{"compound": "vitreous Hf₂Si₂O₅N₂", "system": "reaction Hf-N + HF → Hf-F + H-N of one molecule with one Hf-N bond, at one 2 Å bond picked as typical, with the attacked Hf bonded to 5 O and 1 N, and the leaving N to 2 Si and 1 Hf at angles of 100° and 139° to the bond, in the product", "method": "r²SCAN+rVV10", "remark": "a learned potential made the glass; other bonds change too; the molecule splits at another bond first; the attacked bond doesn't fully break", "distance from the attacked Hf to the leaving N [Å]": 2.18, "distance from the attacked Hf to the molecule's F [Å]": 2.16, "distance from the molecule's F to the transferred H [Å]": 3.09, "distance from the leaving N to the transferred H [Å]": 1.04}